Simulation summary

r²SCAN+rVV10 gives a random alloy of ZnSnSb0.208As1.792 (space group I-42d, No. 122) a mixing energy of 7.5 meV atom⁻¹, an alloy interaction parameter of 0.160 eV per shared site, a theoretical density of 5.58 g/cm³ and a relative volume deviation from Vegard's law of 0.0 %.

r²SCAN+rVV10 gives a random alloy of Hf0.619Mo0.381S2 (space group P-3m1, No. 164) a mixing energy of 34.9 meV atom⁻¹, an alloy interaction parameter of 0.444 eV per shared site, a net spin magnetization of 0.10 Bohr magnetons per atom, a theoretical density of 5.60 g/cm³ and a relative volume deviation from Vegard's law of 1.3 %.

r2SCAN meta-GGA gives a random alloy of Mg0.754Ca0.246S (space group Fm-3m, No. 225) a mixing energy of 31.6 meV atom⁻¹, an alloy interaction parameter of 0.341 eV per shared site, a theoretical density of 2.64 g/cm³ and a relative volume deviation from Vegard's law of 0.5 %.

r2SCAN meta-GGA predicts that a random alloy of Zn0.75Cr0.25O (space group P63/mmc) has a mixing energy of 41.3 meV atom⁻¹, an alloy interaction parameter of 0.440 eV per shared site, a net spin magnetization of 0.00 Bohr magnetons per atom, a theoretical density of 5.71 g/cm³ and a relative volume deviation from Vegard's law of -1.9 %.

r²SCAN+U predicts that a random alloy of LuV0.5Ni0.5O3 (space group Pnma, No. 62) has a mixing energy of -98.6 meV atom⁻¹, an alloy interaction parameter of -1.972 eV per shared site, a net spin magnetization of 0.30 Bohr magnetons per atom, a theoretical density of 8.57 g/cm³ and a relative volume deviation from Vegard's law of 1.4 %.

r²SCAN+U gives a random alloy of LaV0.25Y0.75O3 (space group P21/c) a mixing energy of 28.3 meV atom⁻¹, an alloy interaction parameter of 0.756 eV per shared site, a theoretical density of 6.09 g/cm³ and a relative volume deviation from Vegard's law of 0.5 %.

r²SCAN+U predicts that a random alloy of YCr0.25Mn0.75O3 (space group Pnma, No. 62) has a mixing energy of 9.7 meV atom⁻¹, an alloy interaction parameter of 0.260 eV per shared site, a net spin magnetization of 0.75 Bohr magnetons per atom, a theoretical density of 5.64 g/cm³ and a relative volume deviation from Vegard's law of -0.2 %.

r2SCAN meta-GGA gives a random alloy of Si1.889Te1.111N4 (space group P63/m) (remark: The cell didn't keep the structure that is given, since its atoms moved up to 1.8 Å from their sites, so its values are those of a distorted form) a mixing energy of 148.2 meV atom⁻¹, an alloy interaction parameter of 1.483 eV per shared site, a theoretical density of 4.68 g/cm³ and a relative volume deviation from Vegard's law of 0.8 %.

r²SCAN+U gives a random alloy of V0.875Ti0.125O2 (space group Pmma, No. 51) (remark: The cell didn't keep the structure that is given, since the atoms of one kind of site moved 0.17 Å together, so its values are those of a distorted form) a mixing energy of 3.8 meV atom⁻¹, an alloy interaction parameter of 0.104 eV per shared site, a net spin magnetization of 0.29 Bohr magnetons per atom, a theoretical density of 4.60 g/cm³ and a relative volume deviation from Vegard's law of 0.1 %.

r²SCAN+U predicts that a random alloy of Ni0.125Mg0.875O (space group Fm-3m, No. 225) has a mixing energy of -3.4 meV atom⁻¹, an alloy interaction parameter of -0.062 eV per shared site, a net spin magnetization of 0.00 Bohr magnetons per atom, a theoretical density of 4.00 g/cm³ and a relative volume deviation from Vegard's law of -0.1 %.

r2SCAN meta-GGA predicts that a random alloy of Cu2Cd0.917Zn0.083GeSe4 (space group I-42m) has a mixing energy of 0.5 meV atom⁻¹, an alloy interaction parameter of 0.055 eV per shared site, a theoretical density of 5.64 g/cm³ and a relative volume deviation from Vegard's law of 0.0 %.

r2SCAN meta-GGA predicts that a random alloy of InN0.938As0.062 (space group P63mc, No. 186) has a mixing energy of 46.9 meV atom⁻¹, an alloy interaction parameter of 1.599 eV per shared site, a theoretical density of 6.80 g/cm³ and a relative volume deviation from Vegard's law of -0.3 %.

r²SCAN+U gives a random alloy of V0.125Ge0.875O2 (space group P42/mnm, No. 136) a mixing energy of -0.3 meV atom⁻¹, an alloy interaction parameter of -0.009 eV per shared site, a net spin magnetization of 0.04 Bohr magnetons per atom, a theoretical density of 6.02 g/cm³ and a relative volume deviation from Vegard's law of 0.0 %.

r2SCAN meta-GGA gives a random alloy of V3Se3Te (space group C2/m, No. 12) a mixing energy of 23.4 meV atom⁻¹, an alloy interaction parameter of 0.219 eV per shared site, a net spin magnetization of 0.00 Bohr magnetons per atom, a theoretical density of 5.94 g/cm³ and a relative volume deviation from Vegard's law of 0.3 %.

r2SCAN meta-GGA predicts that a random alloy of Sr0.75Ca0.25WO4 (space group I41/a, No. 88) has a mixing energy of 4.5 meV atom⁻¹, an alloy interaction parameter of 0.145 eV per shared site, a theoretical density of 6.29 g/cm³ and a relative volume deviation from Vegard's law of 0.1 %.

r2SCAN meta-GGA predicts that a random alloy of Co1.5Ir0.5Al9 (space group P21/c, No. 14) has a mixing energy of 3.7 meV atom⁻¹, an alloy interaction parameter of 0.108 eV per shared site, a theoretical density of 4.28 g/cm³ and a relative volume deviation from Vegard's law of 0.1 %.